Calculated properties

According to LDA, β-gallium selenide (+1% uniaxial strain along [0001], other dimensions held) has a median energy of the optical transitions of 4.455 eV.
At the r²SCAN level, PdPtFe₆ (No. 8) (remark: doubtful: it relaxed to a cell whose proportions differ from the given one's by over 8%) shows a formation energy of -0.08 eV per atom.
At the PET-OMat-S (machine-learned potential) level, Pd₆Ba₂GeAs (No. 166) shows a lowest optical phonon at the zone centre (negative if imaginary) of 48.90 cm⁻¹.
At the mBJ level, Na₄ZnMgSi₂Se₈ (No. 38) (at 2 GPa) shows an electron effective mass of 0.37 electron masses.
At the PBEsol level, GaRh₂YGe (No. 129) shows a bulk modulus of 151 GPa.
At the vdW-DF-C09 level, Al₉NiRu₂Ta₄ (No. 99) shows a density of states within about 0.4 eV of the Fermi level of 0.680 states/eV per atom.
At the WC level, Zr3CrIn2C2 (P3m1) shows a magnetic moment of 0.22 μB per atom.
At the vdW-DF-C09 level, MgTi3Fe4 (R-3m) shows a density of states within about 0.2 eV of the Fermi level of 0.929 states/eV per atom, a spin polarisation near the Fermi level of -69.77 % and a largest spin moment on one atom of 0.845 μB.
According to SevenNet-0 (machine-learned potential), Nb6AlGa (P-4m2) has a bulk modulus of 164 GPa.
At the LDA level, Sn₂CuNiPd₄ (No. 47) shows a density of states within about 0.2 eV of the Fermi level of 0.403 states/eV per atom.
According to PET-MAD-S 1.6+D3(BJ) (machine-learned potential), AlWO₄ (No. 12) (+3% biaxial strain in the (100) plane, other dimensions held) has an energy relative to the unstrained cell of 32.88 meV/atom and a mean in-plane stress, positive in tension of 16.60 GPa.
At the r2SCAN+SOC level, Ga₄Rh₂Mn (No. 123) shows a density of states within about 0.4 eV of the Fermi level of 0.398 states/eV per atom, a largest spin moment on one atom of 3.491 μB and a largest orbital moment on one atom, in size of 0.015 μB.
According to r²SCAN, SrCaPt6Al4 (P6/mmm) has a calculated band gap of 0.00 eV.
According to PBEsol, Zn₃Lu₂Si (No. 69) (remark: without LO-TO splitting) has a highest zone-center phonon of 329 cm⁻¹.
According to TASK, C₁₀H₄Br₂N₄S₄ (No. 14) (at 2 GPa) has a calculated band gap of 1.57 eV.
At the TASK level, Zr₂ScLiO₆ (No. 146) shows a calculated band gap of 5.65 eV.
At the r²SCAN level, SnSc₂CdO₆ (No. 146) shows an elastic constant C33 of 233.2 GPa, an elastic constant C44 of 65.64 GPa, a Poisson's ratio (Hill average) of 0.325, a longitudinal speed of sound in a polycrystal of 6.870 km/s, a transverse speed of sound in a polycrystal of 3.502 km/s and an elastic Debye temperature of 504.6 K.
At the HSE06+D3 level, COSe (No. 160) shows a volume of 25.6 Å³ per atom.
At the PBEsol level, LiNaGeTeO₆ (No. 146) (remark: doubtful) shows a hole mass (harmonic mean over directions) of 4.828 m_e.
At the MN12-SX level, C₇H₅Br₂NO₂ (No. 2) (+3% uniaxial strain along [001]) shows a calculated band gap of 3.70 eV.
At the PBEsol+SOC level, Ru₂PuSi₂ (No. 69) (+1.2% biaxial strain in the (001) plane) (remark: not the ground state) shows a magnetic moment of 0.00 μB per atom.
At the SCAN level, Pb₃CdSe₂Te₂ (No. 160) shows a calculated band gap of 0.70 eV.
According to r²SCAN, B19 VPt (Pmma) (+1.2% uniaxial strain along [100]) has a longest distance from Pt to its first shell of neighbours of 2.804 Å and a mean transverse strain of -0.316 %.
According to r²SCAN, AlRhRuTi (No. 216) (+1.2% biaxial strain in the (110) plane) has a volume of 14.1 Å³ per atom.
According to HSE06, CsRb2TcO4 (I-42m) (remark: doubtful: the cells may be in different spin or electronic states, so their differences needn't come from the stated change) has a density of 4.340 g/cm³, a mean distance to the nearest neighbour of 2.208 Å, a lattice constant a of 6.609 Å, a lattice constant c of 8.159 Å and a mean distance from the Tc site to its 4 nearest neighbours of 1.799 Å.
At the LDA level, ordered Ga₀.₂₅Al₀.₇₅As (No. 215) shows an electron effective mass of 0.14 electron masses.
According to PBEsol, PtSnS₄ (No. 28) has a volume of 21.7 Å³ per atom.
According to PET-MAD-S 1.6 (machine-learned potential), Ga₄InLi₂ (No. 12) (remark: doubtful: it relaxed to a cell whose proportions differ from the given one's by over 8%) has a shear modulus (Hill average) of 11.40 GPa, a Young's modulus (Hill average) of 31.13 GPa, a Poisson's ratio (Hill average) of 0.365, a longitudinal speed of sound in a polycrystal of 3.205 km/s, a transverse speed of sound in a polycrystal of 1.477 km/s and an elastic Debye temperature of 187.3 K.
According to HSE06, Cd₂SrAs₂ (No. 164) has a calculated smallest direct gap of 0.878 eV.
At the r²SCAN level, InGa3BAs5 (R3m) shows a formation energy of -0.21 eV per atom.
According to PET-OMAD-S (machine-learned potential), La2Sn2O7 (Fd-3m) (-1% uniaxial strain along [001]) has a volume of 14.0 Å³ per atom.
At the r2SCAN-L level, Co₅Ni₂RhRu₂ (No. 166) shows a density of states within about 0.2 eV of the Fermi level of 1.249 states/eV per atom, a spin polarisation near the Fermi level of -55.36 % and a largest spin moment on one atom of 2.041 μB.